DFT results

Task: estimate the PBE0-D3(BJ)/SMD//B3LYP-D4 result for the aqueous cleavage of the Ge-H bond of GeH(GeH3)2-H (a cluster model of germanium) by NH3 (3 further explicit waters, etchant at 1 mol/L, direct path with no adduct) (remark: this method missed its lab check; ωB97M-V's barriers for Ge and SiGe are far above those from measured etch rates).
Answer: Δ‡G at 25 °C (greatest increase from the reactants or any preceding local minimum) 173.1 kJ mol⁻¹ and log10 of the reaction rate per bond in 1/s from the Eyring equation at 25 °C with 1 M etchant -17.5

Task: estimate the LAK on r2SCAN geometries result for an O atom (bonded to 1 In, 1 Ga and 1 Zn; 3.00 Å from the defect) at an O vacancy holding one H (charge +1; as H on metal; the missing O was bonded to 2 Ga and 1 Zn; nearest metals Ga at 2.0 Å, Ga at 2.0 Å, Zn at 2.9 Å, Ga at 3.2 Å and Ga at 3.3 Å) in amorphous In-Ga-Zn oxide (In:Ga:Zn = 1:3:2) (remark: such values missed their lab check; a learned potential made the glass).
Answer: C_Q (e²qQ/h) of ¹⁷O 4.65 MHz

Task: estimate the DD-PBE0 on HSE06 geometries result for B on Si's site in β-Si3N4 (space group P63/m) (charge 0, spin 1/2, about Cs symmetry, nucleus: Si with 4 N at 1.73 to 1.74 Å, 3.41 Å from the atom with the most spin, mean of 4 alike).
Answer: net spin within the atom's Voronoi cell 0.000 electrons

Task: estimate the LAK on r2SCAN geometries result for an O atom (neighbours Ga at 1.88 Å (which has 4 O), In at 2.03 Å (5 O), In at 2.11 Å (3 O); 3.15 Å from the defect) at an O vacancy (charge 0; the missing O was bonded to 1 In and 2 Ga; nearest metals In at 1.6 Å, Ga at 1.6 Å, Ga at 2.5 Å, Ga at 3.3 Å and Ga at 3.6 Å) in low-density amorphous structure of InGaZnO4 at 4.75 grams per cubic centimetre (remark: such values missed their lab check; a learned potential made the glass; includes a lasting rearrangement of the glass).
Answer: C_Q (e²qQ/h) of ¹⁷O 4.38 MHz and ηQ 0.40

Task: estimate the GGA-PBEsol result for C at the coincidence interface of Cu(111) with Ru(0001) (one solute atom per 0.72 nm², matched at 13:12 surface cells, rotated by 16.1°, Ru strained by -2.7% and -2.7%) (remark: the same calculation in r2SCAN missed its lab check; an idealized interface, with no sites tried inside the Ru; the conductor would break within itself first).
Answer: Rice-Wang change in work of separation per solute atom, solute on the Ru fracture surface (negative if embrittling) -0.25 eV

Task: estimate the PBE0-D3(BJ)//ωB97X-D3(BJ) result for gaseous Ni(PF3)2 (name: bis(trifluorophosphine)nickel) (remark: not checked against measurements; the double hybrid and the other functionals disagree).
Answer: ionisation energy (vertical) 8.09 eV, IP_ad 7.21 eV, EA (adiabatic) 0.97 eV and anion VDE 1.22 eV

Task: estimate the CCSD(T)//PBE0-D3(BJ) result for the gas-phase reaction CH3C(CH2)NH2 → CH2C(CH2)NH2 + H (remark: not checked against measurements; the program warned about an electronic state).
Answer: reaction enthalpy at 298 K 386.7 kJ mol⁻¹

Task: estimate the transition-state theory on r2SCAN+rVV10 result for a lone copper adatom at an A step on Cu(111) whose edge has nickel in every second site (remark: this method missed its lab check on barriers; the added element's arrangement is assumed; the prefactor is assumed, and may be tenfold off).
Answer: per-path rate constant for interlayer exchange down the step at 25 °C 22000 s⁻¹, per-path rate constant for interlayer exchange down the step at 100 °C 880000 s⁻¹, per-path rate constant for interlayer exchange down the step at 250 °C 5.8e+07 s⁻¹ and per-path rate constant for interlayer exchange down the step at 400 °C 5.9e+08 s⁻¹

Q: What does ωB97M-V/SMD//B3LYP-D4 give for HBr-mediated Ge–Te bond scission in the GeTe model cluster GeH2(OH)-TeGeH3 in water (3 more waters included explicitly, 1 mol dm⁻³ etchant with its components already associated, proceeds directly with no adduct) (remark: this method missed its lab check; the vibrations don't confirm a saddle)?
A: The electronic part (gas phase) of the Gibbs activation barrier at 25 °C is -47.7 kJ mol⁻¹, the solvation part of ΔG_act (continuum model, T = 25 °C) is 51.0 kJ mol⁻¹, the ΔZPVE term in ΔG‡ (25 °C) is 6.2 kJ mol⁻¹, the thermal enthalpy term in the activation free energy at 25 °C is 2.1 kJ mol⁻¹ and the −TΔS contribution to ΔG‡ at 25 °C is 50.6 kJ mol⁻¹.

Q: What does r2SCAN+rVV10 give for polar orthorhombic (Pca21) ZrO2 with Ba on 3.12% of the cation sites and compensating vacancies on 1.56% of the O sites ((001) film with εxx = εyy = -2% in the film plane, one quasirandom Zr31BaO63 supercell, monodomain, index 1 for the long axis, index 3 for the polarization direction relative to fluorite) (remark: functionals disagree widely)?
A: The clamped-ion e33 is 0.64 C/m² and the internal-strain term of e33 is -1.68 C/m².

Q: What does r2SCAN+rVV10 give for wurtzite AlN co-doped with Ca (25% of cation sites) and Hf (25% of cation sites) (zero pressure, one Al24Ca12Hf12N48 SQS, single-domain state) (remark: not checked against measurements)?
A: The elastic stiffness C11 is 229 GPa, the elastic stiffness C12 is 132 GPa, the elastic stiffness C13 is 109 GPa, the elastic stiffness C33 is 149 GPa and the elastic stiffness C44 is 78 GPa.

Q: What does r2SCAN-D4//ωB97X-D3(BJ) give for the RhF + Cl⁺ + 2e⁻ channel in the electron ionization of gas-phase RhFCl (remark: not checked against measurements; an electronic state is unsure)?
A: The thermochemical onset at 0 K is 16.79 eV.

Task: estimate the r2SCAN+rVV10 result for Ba-doped monoclinic ZrO2 (P21/c) with Ba on 6.25% of cation sites and charge-compensating vacancies on 3.12% of O sites (Zr30Ba2O62 SQS supercell, one configuration, matched to the polar phase's (001) plane at 0% biaxial strain, own lowest-energy orientation).
Answer: average QTAIM atomic charge of Ba 1.54 e, average QTAIM atomic charge of Zr 2.67 e and average QTAIM atomic charge of O -1.34 e

Q: What does r2SCAN-D4//ωB97X-D3(BJ) give for the EI fragmentation pathway YI + e⁻ → Y⁺ + I + 2e⁻ (gas phase) (remark: not checked against measurements; includes a large, rough spin-orbit shift; a ground state's spin is unsure)?
A: The thermochemical onset at 0 K is 9.57 eV.

Q: What does RPBE//rev-vdW-DF2 give for the reaction Rh(EtCp)(CO)2(g) + 2 N2O(g) → Rh(s) + cyclo[C(CHCH3)CHCHCHCH](g) + 2 CO2(g) + 1/2 H2(g) + 2 N2(g) (remark: this method missed its lab check, putting depositions too far uphill)?
A: The ZPE-uncorrected reaction energy (electronic energies only) is -4.51 eV, the Gibbs reaction energy at 200 °C, all gases at 1 bar each is -6.34 eV, the Gibbs reaction energy at 300 °C, all gases at 1 bar each is -6.67 eV and the Gibbs reaction energy at 400 °C, all gases at 1 bar each is -7.01 eV.

Task: estimate the HSE06-D3(BJ)//r2SCAN+rVV10 result for the reaction NH3(g) → NH2* + H* (dissociative adsorption) at the two atoms of one dimer (bare Ge and bare Ge) on otherwise H-terminated Si(001)-(2×1) (2.36 nm² supercell) (remark: not checked against measurements).
Answer: binding energy before reaction (negative if bound) -1.16 eV and E_rxn (product vs. separated reactants) -1.19 eV

Task: estimate the r2SCAN+rVV10 result for Co(CO)3(NO) adsorbed on the clean anatase TiO2(101) surface (undissociated, 0.86 molecules/nm²) (remark: not checked against measurements).
Answer: binding energy to the surface (negative if bound) -0.76 eV

Task: estimate the HSE06 on r2SCAN geometries result for an O atom (bonded to 2 In, 1 Ga and 1 Zn; 2.80 Å from the defect) at an O vacancy holding one H (charge +1; as H on metal; the missing O was bonded to 2 In, 1 Ga and 1 Zn; nearest metals In at 2.1 Å, Zn at 2.2 Å, In at 2.2 Å, Ga at 2.5 Å and Zn at 3.0 Å) in amorphous indium gallium zinc oxide with an atomic ratio of In:Ga:Zn = 2:1:1 (remark: such values missed their lab check; a learned potential made the glass).
Answer: C_Q (e²qQ/h) of ¹⁷O -2.26 MHz

Q: What does optB88-vdW//rev-vdW-DF2 give for CH2* + O* → CH* + OH* on Ni(111) (remark: not checked against measurements)?
A: The reaction energy at infinite separation of the adsorbed species is -0.17 eV.

Task: estimate the HSE result for a Ta_i center in o-HfO2 (space group Pca21, no. 29) (remark: a lower state may be missing; spin-orbit coupling matters here, and is left out; less sure for a partly filled d or f shell; a charge may not be stable; the host's gap may be too narrow; this method missed its lab check).
Answer: (+3/+2) defect level above the top of the valence band 3.50 eV, (+3/+2) defect level below the bottom of the conduction band 2.57 eV, (+2/+1) defect level above the top of the valence band 3.61 eV and (+2/+1) defect level below the bottom of the conduction band 2.47 eV

Task: estimate the PBE0-D3(BJ)//ωB97X-D3(BJ) result for gaseous RuI(CO)⁺ (triplet, cation of: carbonyliodoruthenium).
Answer: electronic energy of the quintet relative to the triplet 0.44 eV

Q: What does RPBE + dilute-defect thermodynamics give for Ni5Al3 (space group Cmmm, no. 65) (Ni-rich by 0.2 at.%, lattice parameter a smaller than b) (remark: the same calculation in r2SCAN missed its lab check on diffusion in compounds; a lower path may exist; a lower form of the defect may exist)?
A: The total effective activation energy Qb for diffusion parallel to the b axis by the Ni antisite/vacancy defect pair at 300 °C, sum of formation and migration terms is 2.91 eV.

Q: What does PBEsol on HSE06 geometries give for an Os_i center in diamond cubic Si (space group Fd-3m, no. 227) (charge 0, spin 1, about Td symmetry, nucleus: Si with 4 Si at 2.35 to 2.36 Å, 5.95 Å from the atom with the most spin, mean of 12 alike) (remark: the isotropic part lacks core polarization)?
A: The isotropic part of the ²⁹Si hyperfine tensor is -4.78 MHz and the axial component b of the ²⁹Si hyperfine tensor (A∥ = a + 2b) is -0.40 MHz.

Q: What does PBEsol on HSE06 geometries give for the N_As–V_As complex in zinc-blende GaAs (charge 0, spin 1/2, about C1 symmetry, nucleus: Ga with 3 As at 2.49 to 2.60 Å and 1 Ga at 2.90 Å, 4.12 Å from the atom with the most spin) (remark: this charge is never the stable one; the isotropic part lacks core polarization)?
A: The gallium-69 contact hyperfine constant is 251 MHz and the axial hyperfine coupling constant b of ⁶⁹Ga (with A∥ = a + 2b) is 5.27 MHz.